Simulation summary

When Al for Si in plane 4 (site 1, with 1 Ge and 3 Si as neighbours) at a contact of amorphous Ti0.50(Si,Ge)0.50 on Si0.5Ge0.5, sample 3 is calculated with r2SCAN (VASP, relaxed), the segregation energy E_seg from the bulk is -0.0269 eV, the electron Schottky barrier shift ΔφBn is 0.605 eV and the dopant-induced volume change is -1.07 Å^3.

When the Sn-doped a-Ti0.50(Si,Ge)0.50/Si0.5Ge0.5 contact (wide sample 2, dopant on Si site 1 in plane 5, coordination: 1 Ge + 3 Si) is calculated with PET-MAD (a learned potential, unrelaxed), the segregation energy E_seg from the bulk is -0.0884 eV.

When oxygen on a monolayer of Re on Os(0001) is calculated with r2SCAN (our DFT code, free layers: 2, k points: 12, layers: 4), the oxygen adsorption energy (θ = 1/4 ML) is -3.70 eV, the differential O chemisorption energy (1/4 → 1/2 ML) is -3.59 eV, the adsorption energy of oxygen on increasing the coverage from 1/2 to 1 ML is -3.33 eV and the frequency of the oxygen vibration normal to the surface at 1/4 ML coverage is 542 cm⁻¹.

When O/Re(0001) at -2% strain is calculated with the mean of r2SCAN and BEEF-vdW (remark: may be unconverged), the ΔWF at 1/4 ML coverage is 0.10 eV.

We ran a tunnelling model on HSE06 with spin–orbit coupling on the Se-on-Ge defect in atomic layer 5 (site 3, next to 1 Ge and 3 Si atoms) of the Si0.5Ge0.5/amorphous Ti0.50(Si,Ge)0.50 junction, sample 4 and found that its log10 of the specific contact resistivity in Ω·cm² is -9.36.

We ran PET-MAD (a learned potential) on O hopping along O-Si⁴⁺-O in amorphous SiO2, model E (around 37: Si-O-Si 121° and 139°) with charge -1 and found that its formation energy E_f with respect to the atom in crystalline silicon and a host of the same charge is 4.33 eV and its E_final − E_initial for the jump is -0.231 eV.

When oxygen on a monolayer of Pt on Ir on Os(0001) at +4.5% strain is calculated with PET-MAD (a learned potential), the oxygen adsorption energy (θ = 1/4 ML) is -2.16 eV, the differential O chemisorption energy (1/4 → 1/2 ML) is -1.56 eV, the adsorption energy of oxygen on increasing the coverage from 1/2 to 1 ML is -0.575 eV and the frequency of the oxygen vibration normal to the surface at 1/4 ML coverage is 414 cm⁻¹.

We ran r2SCAN (our DFT code, on a learned potential's structure, coarse mesh) on the C-segregated Σ5(310) boundary in Mo (interstitial position 1) and found that its segregation energy per defect is -2.46 eV and its grain boundary energy per unit area is -0.653 J/m2.

When a Σ5(210) Rh grain boundary with B at interstitial site 1 and S at the loose substitutional site is calculated with PET-MAD (a learned potential), the segregation energy per defect is -0.922 eV and the grain boundary expansion is 1.54 angstrom.

We ran BEEF-vdW (VASP) on oxygen on Ru(0001), after 10 L of O2 at 300 K and found that its Ead of the most recently adsorbed O atoms is -1.79 eV and its ⟨E_ads(O)⟩ is -2.24 eV.

When N hopping along Si⁴⁺-O-Si⁴⁺ in amorphous SiO2, model A (across 1: Si-O-Si 119°) is calculated with r2SCAN (VASP, relaxed, arrangements: 3, test path: True), the E_final − E_initial for the jump is 0.056 eV and the activation barrier Ea for the diffusion jump is 0.835 eV.

We ran kinetic Monte Carlo on BEEF-vdW (VASP) on oxygen on a monolayer of Pt on Ru(0001), after 300 L of O2 at 600 K and found that its Θ(O) is 0.00 ML.

We ran r2SCAN on a (21-30) GB in Ru with S inserted in interstice 1 and found that its segregation energy per defect is -2.77 eV, its grain boundary energy per unit area is 0.42 J/m2, its grain boundary expansion is 0.578 angstrom and its grain boundary specific resistivity is 0.8705 fΩ m².

When a Σ5 twist (100) grain boundary in Mo with its tight atom taken out is calculated with LDA (CP2K, on a learned potential's structure), the grain boundary specific resistivity is 1.291 fΩ m².

When C migration along the O-Si⁴⁺-O path in amorphous SiO2 (model C, around site 72, Si-O-Si angles 135° and 128°) is calculated with r2SCAN (CP2K, on a learned potential's structure), the E_final − E_initial for the jump is 0.733 eV and the activation barrier Ea for the diffusion jump is 2.36 eV.

We ran kinetic Monte Carlo on BEEF-vdW (VASP) on oxygen on Ir(111), after 100 L of O2 at 300 K and found that its Θ(O) is 0.55 ML.

When the indium atom replacing silicon at film site 10, with 4 titanium and 3 silicon neighbours, in wide sample 10 of an amorphous Ti0.50Si0.50 contact to silicon is calculated with a tunnelling model on HSE06 with spin–orbit coupling (our DFT code), the log10 of the specific contact resistivity in Ω·cm² is -8.48.

We ran PET-MAD (a learned potential) on a Σ = 3 (111) boundary in copper with the atom at its spacious site removed and the atom at its crowded site replaced by carbon (3-fold cell) and found that its segregation energy per defect is 0.0505 eV, its grain boundary energy per unit area is 1.26 J/m2 and its grain boundary expansion is 1.02 angstrom.

We ran a tunnelling model on HSE06 with spin–orbit coupling on P substituting for Ge in the amorphous layer at the Ti0.50(Si,Ge)0.50/Si0.5Ge0.5 interface (site 3, coordinated by 4 Ti, 2 Ge and 1 Si, sample 4) and found that its log10 of the specific contact resistivity in Ω·cm² is -8.89.

When oxygen on the (0001) face of zirconium after a 30-langmuir dose of O2 at 300 K is calculated with the mean of r2SCAN and BEEF-vdW (remark: a bulk oxide is more stable), the Ead of the most recently adsorbed O atoms is -4.82 eV and the ⟨E_ads(O)⟩ is -5.69 eV.

When B in a void of the film (site 1, with 3 Ti and 5 Ge as neighbours) at a contact of amorphous Ti0.50Ge0.50 on Ge, sample 2 is calculated with r2SCAN, the dopant-induced volume change is 6.41 Å^3, the residual energy after dopant removal is 0.00035 eV and the unrecovered volume change after removing the dopant (magnitude) is 0.061 Å^3.

We ran PET-MAD (a learned potential) on the Cu Σ17(410) GB with a loose-site vacancy and found that its segregation energy per defect is 0.0959 eV, its grain boundary energy per unit area is 1.74 J/m2 and its grain boundary expansion is 0.757 angstrom.

When B for Si in plane 3 (site 1, with 4 Si as neighbours) at a contact of amorphous Ti0.50Si0.50 on Si, sample 26 is calculated with r2SCAN (our DFT code, unrelaxed), the segregation energy E_seg from the bulk is -0.963 eV and the electron Schottky barrier shift ΔφBn is 0.352 eV.

When the Sb-doped a-Ti0.50(Si,Ge)0.50/Si0.5Ge0.5 contact (wide sample 7, dopant on Si site 1 in plane 2, coordination: 2 Ge + 2 Si) is calculated with r2SCAN (VASP, relaxed), the segregation energy E_seg from the bulk is -1.65 eV, the electron Schottky barrier shift ΔφBn is -0.0829 eV and the dopant-induced volume change is 3.73 Å^3.